r2SCAN ΔSCF run on amorphous InGaZnO_x (In/Ga/Zn molar ratio 1/1/4), In atom (with a share of the trapped electrons; neighbours O at 2.18, 2.22, 2.37 and 2.41 Å; nearest metal Zn at 2.70 Å; 1.45 Å from the defect) at an O vacancy with one H 3.0 Å away (charge -1; as H on metal; the missing O was bonded to 1 In and 2 Zn; the metals nearest to the vacant site are In at 1.5 Å, Zn at 1.7 Å, Zn at 2.6 Å, Ga at 3.1 Å and Zn at 3.1 Å) (remark: not checked against measurements; a learned potential made the glass; metals trap two of the electrons, and in HSE06 such forms are almost never as stable as charge +1; without the cell's charged background, about 0.2 eV higher per unit of positive charge) finished: core-level In 3d binding-energy shift (relative to its element's mean in the defect-free film) = -0.21 eV
r2SCAN on r2SCAN+rVV10 geometries run on 2H-MoTe2 (P63/mmc) with 12.5% of the Mo atoms replaced by V (1.6×10²¹ cm⁻³), neutral impurities arranged periodically in the bulk layered host, at the pure host's r2SCAN+rVV10 lattice constants (remark: the same calculation in HSE06 missed its lab check) finished: change from spin-orbit coupling in the optical effective mass (undoped host with as many holes in rigid bands) = 11 %
PBEsol ΔSCF on r2SCAN+rVV10 geometries run on monoclinic HfO2 with a fluorinated (001) face carrying bridging fluorine at an areal density of 7.6 nm⁻², F atom (bonded to Hf of the surface) of reacted ClF3 (split into ClF2 (on O) and F (on Hf)), surface coverage 0.95 nm⁻² (remark: not checked against measurements; one of several forms of this termination; the surface is metastable, as it has a lower form; other products may be lower) finished: core-level F 1s binding-energy shift (relative to F bonded to Cl in gaseous ClF3, a mean over 3 such atoms) = -3.24 eV
DD-r2SCAN run on beta-trisilicon tetranitride, Hf–O complex (Hf_{Si}–O_{i}), most stable geometry for each charge state (remark: not checked against measurements) finished: transition level above valence band (0/-2) = 2.80 eV, pressure coefficient of the transition level's height above the valence band (0/-2) = 2 meV/GPa, pressure coefficient of the transition level's depth below the conduction band (0/-2) = 12 meV/GPa
r2SCAN meta-GGA run on GaAs (gallium(III) arsenide) (F-43m, no. 216), aluminum on the gallium sublattice at the Ga-core 30° Shockley partial dislocation, Burgers vector 1/6⟨112⟩, line along ⟨110⟩, glide plane (111), core structure: glide set, with its core atoms paired along the line, one defect per 16.0 Å of line (remark: this method missed its lab check in Si) finished: binding energy to the dislocation (positive if they attract, charge 0) = 0.04 eV
harmonic transition-state theory on r2SCAN+rVV10//rev-vdW-DF2 run on HCOOH* → HCO* + OH* over Rh(111) precovered with acetylacetonate at 1.3 nm⁻², 1.57 nm² cell, acac: acetylacetonate (remark: the same calculation in rev-vdW-DF2 missed its lab check on clean surfaces' barriers; the barrier may be too high, as the path starts above the reactants' lowest state; the slab's lower magnetic state isn't used) finished: log10 of the forward rate constant in s⁻¹ (200 °C) = 6.7, log10 of the forward rate constant in s⁻¹ (300 °C) = 7.7, log10 of the forward rate constant in s⁻¹ (400 °C) = 8.4, log10 of the backward rate constant in s⁻¹ (300 °C, per site at unit coverages) = 6.3
r2SCAN with half a core hole run on amorphous InGaZnO_x (In/Ga/Zn molar ratio 5/1/6), O atom (of a hydroxyl; neighbours In at 2.24 Å (which has 6 O), In at 2.28 Å (6 O), In at 2.34 Å (6 O); H at 0.996 Å; 1.0 Å from the defect) at interstitial H (charge +1; as a hydroxyl; nearest metals Zn at 2.4 Å, In at 2.5 Å, In at 2.6 Å, In at 2.7 Å and In at 3.0 Å), smeared by 1 eV, energy axis anchored to the peak position measured for ZnO (remark: not checked against measurements; a learned potential made the glass; the structure isn't a minimum in HSE06) finished: peak cross-section of the O K-edge absorption (1st of 2 peaks) = 0.87 Mb, peak cross-section of the O K-edge absorption (2nd of 2 peaks) = 1.38 Mb
r2SCAN meta-GGA run on an extra V atom in amorphous MoN, relaxed from the largest voids, mean over sites (remark: a learned potential made the glass) finished: Bader charge of V (at the easiest hop's saddle) = 1.47 e, Bader volume of V (at the easiest hop's saddle) = 9.2 Å³, magnetic moment of V (at the easiest hop's saddle) = 0.5 μB, distance from V to its nearest atom (at the easiest hop's saddle) = 1.89 Å
PBEsol on HSE06 geometries run on A-type lanthanum(III) oxide, N–N complex (N_{O}–N_{O}), charge +2, spin 1, on the O site with 6 La at a mean 2.73 Å and the O site with 4 La at a mean 2.39 Å, about Cs symmetry finished: net spin on all the La atoms = 0.31 electrons, net spin on all the N atoms = 1.53 electrons, net spin on all the O atoms = 0.17 electrons
harmonic transition-state theory on rev-vdW-DF2 run on the reaction Ru(CH2CHCHCH2)(CO)3* → Ru(CH2CHCHCH2)(CO)2* + CO* on Ru(0001) precovered with 10.1 O per nm², 1.59 nm² cell (remark: this method missed its lab check on clean surfaces' barriers; a ligand is bound by another atom than usual; the barrier may be too high, as the path starts above the reactants' lowest state; the saddle has no imaginary mode on a rigid slab; may be too fast, as any rise to the separated fragments isn't counted) finished: log10 of the forward rate constant in s⁻¹ (200 °C) = 8.5, log10 of the forward rate constant in s⁻¹ (300 °C) = 9.3, log10 of the forward rate constant in s⁻¹ (400 °C) = 9.9
r2SCAN+rVV10//rev-vdW-DF2 run on the reaction Al(acac)(CH3)* → Al(CH3)* + acac* on Al/Cu-terminated θ-CuAl2(101), acac: acetylacetonate (remark: the same calculation in rev-vdW-DF2 missed its lab check; a much lower path may exist; DFT didn't follow the whole path) finished: activation barrier from the adsorbed reactant = 1.45 eV
HISS run on cubic diamond (carbon), substitutional O (O_{C}), M_tot = 1 μ_B at q = +1, M_tot = 0 μ_B at q = 0 (remark: the spin is unsure; may be a broken-symmetry spin state; other motions may carry the capture; the carrier changes its orbital on the way; such barriers missed their lab check, and real ones can be far lower) finished: Marcus capture barrier (hole capture at charge 0) = 0.34 eV
LAK on r2SCAN geometries run on amorphous In-Ga-O with In:Ga = 1:5, Ga atom (bonded to 4 O; 3.79 Å from the defect) at interstitial H (charge -1; as H on metal; nearest metals Ga at 1.5 Å, Ga at 3.0 Å, Ga at 3.0 Å, Ga at 3.2 Å and Ga at 3.3 Å) (remark: such values missed their lab check; a learned potential made the glass; usually not the lowest form at this charge) finished: quadrupole coupling C_Q of ⁷¹Ga = 23.2 MHz
rev-vdW-DF2 run on HI adsorbed on Al-terminated RuAl(100) precovered with 5.6 I per nm², surface cell area 1.07 nm² (remark: this method missed its lab check on clean surfaces; an adsorbed state may be short-lived; it binds differently on the clean surface) finished: change in adsorption energy from the clean surface (positive if weaker) = -0.13 eV
r2SCAN on HSE06 geometries run on θ-aluminium oxide (C2/m, no. 12), Ga–Hf complex (Ga_{Al}–Hf_{Al}), defect charge 0, S = 1/2, Al positions (4 × O, d_avg = 1.77 Å) and (6 × O, d_avg = 1.93 Å), ~C1 point symmetry (remark: this charge is never the stable one) finished: net spin on all the Al atoms = 0.11 electrons, net spin on all the Ga atoms = 0.17 electrons, net spin on all the Hf atoms = 0.32 electrons, net spin on all the O atoms = 0.41 electrons
RPBE run on diffusion of Co atoms along the Σ5 (310) symmetric tilt grain boundary ([001] tilt axis) in bcc Nb (remark: the same calculation in r2SCAN missed its lab check; metastable, as the host can rebuild around the defect) finished: activation energy including any defect formation (along [001]) = 0.09 eV, activation energy including any defect formation (along [1-30]) = 0.09 eV, activation energy in the easiest direction minus the bulk's = -1.98 eV, activation energy in the easiest direction minus the bulk's, plus the segregation energy = -2.21 eV
B3LYP-D4/C-PCM with no outer waters run on [Cd(C3H4N2)2(H2O)4]2+ cation in aqueous media, octahedral, singlet, ligand bound by 2 ring N, protonated at ring N ×2; ligand, in any protonation state: imidazole finished: bond length from Cd to the ligand's ring N = 2.264 Å, shortest bond length from Cd to water = 2.400 Å, longest bond length from Cd to water = 2.413 Å
r2SCAN+rVV10 run on Si0.5Ge0.5(100)-2×1 with one H saturating the dangling bond of each dimer atom, etch step (*Si)GeF3 + HF(g) → *SiH + GeF4(g) (HF breaking the last Ge-Si back bond; once the site has reacted with 2 HF), reacting Ge initially has nearest neighbors F at 1.73, 1.75 and 1.75 Å and Si at 2.39 Å and loses its bond to the one at 2.39 Å, 1.22 nm² cell (remark: its k-points omit Γ, so the gap may be too wide; one random arrangement of the alloy) finished: highest occupied level of the slab (before the step, relative to vacuum) = -5.65 eV, lowest unoccupied level of the slab (before the step, relative to vacuum) = -3.84 eV
r2SCAN+rVV10 run on α-cristobalite SiO2(101) surface with 4.9 single silanol groups per nm², band of the antisymmetric N-C stretch of CH3 bonded to N (mixed with the rock of CH3 bonded to N; the lower in wavenumber of 2 such; one mode per cell) at the reacting site before the step O-Hf(C5H5)(NMe2)2* → O-HfH(C5H5)(NMe2)* + MeN=CH2 (earlier: HfCp(NMe2)3 binds at O-H and loses NMe2 as HNMe2), cell area 1.6 nm² finished: mean length of the stretching bonds = 1.462 Å, Cartesian force constant between the bond's two atoms (along the bond) = 19.1 eV/Å², share of the named motion in the band = 51 %
r2SCAN on r2SCAN+rVV10 geometries run on Mg dopant on the Hf site at the 180° (100) domain wall in orthorhombic Pca2_1 HfO2, opposite tetragonal pattern on the two sides of the wall, polar layers matched, in the -2 charge state, at (0, 0, 0) of the non-polar parent cell, 51 Å² wall area per defect, oxygen crosses the cation plane during wall motion (remark: not checked against measurements; uncorrected for its images' field, which can attract the wall) finished: barrier for the wall to step through the defect (easier direction) = 0.027 eV, barrier for the wall to step through the defect (harder direction) = 0.502 eV, highest overall climb for the wall to pass the defect (easier direction) = 0.424 eV, highest overall climb for the wall to pass the defect (harder direction) = 0.502 eV
ωB97X-D3(BJ) run on gas-phase ligand exchange Ru(CH3)Cp(CO)2 + GeH4 → RuHCp(CO)2 + GeH3CH3 finished: Ru-C distance (reacting bond in the first reactant) = 2.12 Å, Ru-C Mayer bond order (reacting bond in the first reactant) = 0.94, Hirshfeld charge on the Ru in the first reactant = 0.33 e, Ge-H distance (reacting bond in the second reactant) = 1.53 Å, Ge-H Mayer bond order (reacting bond in the second reactant) = 0.96, Hirshfeld charge on the Ge in the second reactant = 0.24 e
LAK on r2SCAN geometries run on amorphous In-Zn oxide (In:Zn = 1:2), In atom (neighbours O at 2.05, 2.05, 2.14, 2.19 and 2.35 Å; nearest metal Zn at 2.84 Å; 4.97 Å from the defect) at an O vacancy with one H 3.9 Å away (charge 0; as H on metal; the missing O was bonded to 1 In and 3 Zn; the metals nearest to the vacant site are In at 1.9 Å, Zn at 1.9 Å, In at 2.4 Å, In at 2.6 Å and Zn at 3.2 Å) (remark: not checked against measurements; a learned potential made the glass; it may ionize in a larger cell; the isotropic part lacks core polarization; this form is never the stable one in HSE06) finished: isotropic ¹¹⁵In hyperfine coupling = 31.8 MHz, principal ¹¹⁵In hyperfine value (smallest in size) = 29.9 MHz, principal ¹¹⁵In hyperfine value (middle in size) = 30.2 MHz, principal ¹¹⁵In hyperfine value (largest in size) = 35.2 MHz
r2SCAN meta-GGA run on amorphous In-Zn-O with In:Zn = 2:1, O atom (bonded to 2 In and 2 Zn; 3.85 Å from the defect) at an O vacancy with one H 3.8 Å away (charge -1; as H on metal; the missing O was bonded to 3 In and 1 Zn; the metals nearest to the vacant site are Zn at 1.8 Å, In at 1.8 Å, In at 2.2 Å, Zn at 2.9 Å and In at 3.2 Å) (remark: not checked against measurements; a learned potential made the glass; it may ionize in a larger cell; metals trap two of the electrons, and in HSE06 such forms are almost never as stable as charge +1; without the cell's charged background, about 0.2 eV higher per unit of positive charge; with the core hole its sign may differ) finished: initial-state O 1s binding-energy shift (relative to its element's mean in the defect-free film) = 0.11 eV, initial-state O 1s binding-energy shift (relative to the same atom without the defect) = 0.03 eV
HSE06 hybrid DFT run on oxygen vacancy near the interface between nitrided SiO2 and the polar faces of 4H-SiC, in amorphous SiO2, 2.0 Å from interface 1 (nitrided SiO2 on Si-face 4H-SiC(0001)), site bonded to 2 Si (remark: one site in one model; the carrier is trapped on other atoms nearby; its rebonding leaves an atom further out short of a bond; this method missed its lab check) finished: effective correlation energy U (charge +1) = 0.90 eV